Calculated properties

Formula	Space group	Case	Functional	Remark	Vacuum work function [eV]	lab value
hexagonal NbSi2	-	(11-20) face, 8.7 Å thick film	PBEsol	-	4.20	NbSi2 (P6222): work function 4.2 eV
MgTi2Ga2	P4/mbm	(100) face, 10.4 Å thick film	PBEsol	-	3.80	-
ordered Mg2In2.5Ga0.5	P4/mmm	(101) face, 12.8 Å thick film	HSE12s	doubtful: the cells may differ in a second way, such as a distortion that only some of them made, so their differences needn't come from the stated change	3.71	-
Y4CTe2	C2/m	(001) surface, 7.3 Å film	r²SCAN+SOC	-	2.73	-
MgLa2Y	P4mm	(110) surface, 10.4 Å film	HISS	-	3.00	-
Mo2AlC	R3m	(11-20) surface, 6.0 Å film	r²SCAN+SOC	-	3.93	-
Hf4Se	-	(100) film, about 8 Å thick	LDA	-	3.54	-
CuCoS2	R-3m	(11-20) face, 8.3 Å thick film	PBEsol	-	5.34	-